Calculated properties

bare W(110), butanal adsorbed, 1.13 nm² cell
functional: r2SCAN+rVV10
closest O···W contact, O of the molecule to W of the surface: 2.07 Å
closest C···W contact, C of the molecule to W of the surface: 2.24 Å
maximum relative elongation of the molecule's C–O bonds on adsorption: 20 %
Bader charge of the adsorbate: -1.05 e